Calculated properties

* the transition state for diffusion of O into the Ru(10-11) surface, 1.5 O atoms/nm², between its most stable site on the surface and that up to 2.15 Å deep: rev-vdW-DF2 vertical position of O above the clean surface's outermost atoms -0.48 angstrom, nearest-neighbor O–Ru distance 1.90 angstrom, net Bader charge of O -0.92 e
* interstitial oxygen just below the Si/Ti-terminated (210) surface of TiSi, axes b < c < a, the most weakly bound atom of an adsorbed layer of 5.1 O atoms/nm² (5 per cell), with the others left on the surface, most stable site up to 2.15 Å deep: rev-vdW-DF2 vertical position of O above the clean surface's outermost atoms -1.58 angstrom, nearest-neighbor O–Ti distance 1.98 angstrom, nearest-neighbor O–Si distance 2.41 angstrom, distance between O and its nearest O neighbour in the adsorbed layer 3.79 angstrom, net Bader charge of O -1.30 e
* subsurface O interstitial in Cu(111), adsorbate density 9.9 O nm⁻² (5/cell), lowest-energy subsurface position of the weakest-bound atom for depths down to 2.15 Å, remaining adsorbates on the surface: rev-vdW-DF2 (remark: the layer reconstructs the surface, and other reconstructions may be lower; a host atom moved far off its site; metastable, as a structure with a displaced host atom lies lower) vertical position of O above the clean surface's outermost atoms -0.70 angstrom, nearest-neighbor O–Cu distance 1.92 angstrom, distance between O and its nearest O neighbour in the adsorbed layer 2.93 angstrom, net Bader charge of O -1.02 e